{"formula": "melt-quenched amorphous InGaZnO4 (quench rate 270 K/ps)", "case": "O atom (bonded to 1 In, 1 Ga and 1 Zn; 3.40 Å from the defect) at an O vacancy (charge 0; the missing O was bonded to 2 Ga and 1 Zn; nearest metals Zn at 1.6 Å, Ga at 1.8 Å, Ga at 1.8 Å, Zn at 3.2 Å and In at 3.4 Å)", "xc": "HSE06 on r²SCAN geometries", "remark": "such values missed their lab check; a learned potential made the glass", "quadrupole coupling C_Q of ¹⁷O [MHz]": -5.37}